{"formula": "α-PbO2", "sg": "Pbcn", "case": "In substituting for Pb, 1 in 8", "xc": "DFT-LDA", "substitution energy [eV]": 0.2}
{"formula": "BiInO₃(001) slab", "sg": "Pnma, no. 62", "case": "5.6 Å film", "xc": "DFT (PBEsol)", "ionization potential [eV]": 5.5}
{"formula": "AgCuIn4", "sg": "Cccm", "case": "Ni substituting for Cu, 1 in 6", "xc": "DFT (PBEsol)", "remark": "doubtful", "density of states within about 0.4 eV of the Fermi level [states/eV per atom]": 0.361}
{"formula": "Cr₅S₈", "sg": "C2/m, no. 12", "case": "O at the S position (site 2 of 3), 1 in 16", "xc": "r2SCAN+rVV10", "remark": "not the ground state", "density of states within about 0.4 eV of the Fermi level [states/eV per atom]": 0.335, "spin polarisation near the Fermi level [%]": 95.03, "net spin moment of the cell [μB]": 28, "largest spin moment on one atom [μB]": 2.946}
{"formula": "TiNb3C2P2", "sg": "P3m1", "case": "Se substituting for P (next to 3 Nb and 3 Ti), 1 in 8", "xc": "r2SCAN+SOC", "remark": "doubtful: it includes the strain energy of another functional's geometry", "substitution energy [eV]": 0.2}
{"formula": "KLiSO4", "sg": "P63", "case": "N substituting for O (2-fold site), 1 in 24", "xc": "HSE03", "remark": "doubtful: the run may have ended in a false, metastable or unconverged electronic or spin state", "theoretical widest gap near the Fermi level [eV]": 4.810, "theoretical gap between filled and empty levels [eV]": 0.000}
{"formula": "Cs₂CaI₄(100) slab", "sg": "I4/mmm, no. 139", "case": "15.1 Å film", "xc": "r2SCAN+D3(BJ)", "surface energy [J/m²]": 0.2}
{"formula": "NbWMo3", "sg": "I4mm", "case": "(100) surface, 7.9 Å film", "xc": "DFT (PBEsol)", "work function [eV]": 4.1}
{"formula": "Sc₃Pd₂Al₃Si", "sg": "P-62m, no. 189", "xc": "PET-MAD-S 1.6 (machine-learned potential)", "shear modulus (Hill average) [GPa]": 46.19, "Young's modulus (Hill average) [GPa]": 119.8, "elastic constant C11 [GPa]": 169.8, "elastic constant C12 [GPa]": 56.57, "elastic constant C13 [GPa]": 82.98, "elastic constant C33 [GPa]": 109.2}
{"formula": "A15 Mo₃Ge", "case": "Mg at the Ge position, 1 in 8", "xc": "PET-OMAD-S (machine-learned potential)", "substitution energy [eV]": 1.6}
{"formula": "ScRuNiZn(110) slab", "sg": "F-43m, no. 216", "case": "4.3 Å film", "xc": "DFT (PBEsol)", "surface energy [J/m²]": 1.5}
{"formula": "Sr₂Sc₂O₅(010) slab", "sg": "C2/m, no. 12", "case": "8.2 Å film", "xc": "r2SCAN+rVV10", "ionization potential [eV]": 4.3}
{"formula": "SrSnO₃", "sg": "C222₁, no. 20", "case": "N at the O position (site 1 of 4), 1 in 24", "xc": "DFT (PBEsol)", "substitution energy [eV]": 5.2}
{"formula": "chalcopyrite CuBSe₂", "sg": "I-42d, no. 122", "case": "In at the Cu position, 1 in 10", "xc": "DFT (r2SCAN)", "substitution energy [eV]": 2.7}
{"formula": "CsRbLiSb", "sg": "P2₁/m, no. 11", "xc": "PET-MAD-S 1.6+D3(BJ) (machine-learned potential)", "transverse speed of sound in a polycrystal [km/s]": 1.417, "elastic Debye temperature [K]": 137.5}
{"formula": "Hf₉Se₂S₁₆", "sg": "C2/m, no. 12", "case": "middle pair", "xc": "DD-r2SCANH", "theoretical widest gap near the Fermi level [eV]": 2.144, "theoretical gap between filled and empty levels [eV]": 2.144}